Calculated properties

hydrolytic cleavage of the aluminum–oxygen bond of the Al$_{2}$O$_{3}$ model compound Al(OH)F(H$_{2}$O)-OAl(OH)$_{2}$(H$_{2}$O) by H2O in an aqueous medium, microsolvated by 3 additional waters, hydrolysis in pure water | r2SCAN-D4/SMD//B3LYP-D4 (remark: this method missed its lab check; includes the metal's uptake of water; the metal may hold too few waters; forms with a further bridge, which can be much lower, were left out) | Gibbs free energy of association of the separated reactants into the reactant complex at 25 °C: -25.1 kJ mol⁻¹ | Gibbs energy of the transition state relative to the separated reactants (Al-O breaks and H transfer, 25 °C): 10.4 kJ/mol | relative Gibbs energy of the post-reaction complex (25 °C, separated reactants as zero): -12.3 kJ mol⁻¹
aqueous-phase Si–F bond scission in Si(OH)F$_{2}$-F by water (aided by HF), associative attack at 1 molar etchant, with 3 more water molecules included explicitly | PBE0-D3(BJ)/SMD//B3LYP-D4 (remark: this method missed its lab check) | Gibbs free energy of association of the separated reactants into the reactant complex at 25 °C: 22.5 kJ mol⁻¹ | free energy of intermediate 1 (adduct) at 25 °C with respect to the separated reactants: 13.5 kJ mol⁻¹ | G$_{rel}$ of intermediate 2 (adduct, 25 °C, reference: reactants at infinite separation): 11.8 kJ mol⁻¹ | Gibbs energy ΔG at 25 °C of the third TS referenced to the separated reactants (Si–F bond rupture accompanied by 3 hydrogen transfers): 43.2 kJ mol⁻¹ | relative Gibbs energy of the post-reaction complex (25 °C, separated reactants as zero): 15.1 kJ mol⁻¹
aqueous reaction Al(OH)$_{2}$(H$_{2}$O)-OSi(OH)$_{3}$ + Cl⁻ (Al–O cleavage, Al silicate cluster model), 3 additional explicit water molecules, 1 M etchant, pathway in which the metal first binds the incoming group | ωB97M-V/C-PCM//B3LYP-D4 (remark: this method missed its lab check; includes the metal's uptake of water; the metal may hold too few waters; forms with a further bridge, which can be much lower, were left out) | Gibbs free energy of association of the separated reactants into the reactant complex at 25 °C: -21.9 kJ mol⁻¹ | Gibbs free energy difference ΔG at 25 °C of transition state 1 (Al-Cl formation accompanied by H transfer) with respect to the sum of the isolated reactants: 22.8 kJ mol⁻¹ | ΔG(INT) relative to isolated reactants (bond unbroken, new metal-bound group other than H₂O, T = 25 °C): 9.9 kJ mol⁻¹ | ΔG of TS2 vs. separated reactants (Al–O cleavage, 25 °C): 29.8 kJ mol⁻¹ | relative Gibbs energy of the post-reaction complex (25 °C, separated reactants as zero): 8.5 kJ mol⁻¹
aqueous cleavage of the Ga-O bond of Ga(OH)2(H2O)-OSn(OH)3 (a cluster model of an oxide of In, Ga, Zn or Sn, such as IGZO or ITO) by HF2⁻, 3 additional explicit water molecules, 1 M etchant, pathway in which the metal first binds the incoming group | LC-ωPBE-D3(BJ)/SMD//B3LYP-D4 (remark: this method missed its lab check; includes the metal's uptake of water; the metal may hold too few waters; forms with a further bridge, which can be much lower, were left out) | Gibbs free energy of association of the separated reactants into the reactant complex at 25 °C: -58.6 kJ mol⁻¹ | Gibbs free energy difference ΔG at 25 °C of transition state 1 (Ga-F formation accompanied by H transfer) with respect to the sum of the isolated reactants: -49.7 kJ mol⁻¹ | ΔG(INT) relative to isolated reactants (bond unbroken, new metal-bound group other than H₂O, T = 25 °C): -70.7 kJ mol⁻¹ | ΔG of TS2 vs. separated reactants (Ga–O cleavage, 25 °C): -51.9 kJ mol⁻¹ | relative Gibbs energy of the post-reaction complex (25 °C, separated reactants as zero): -77.7 kJ mol⁻¹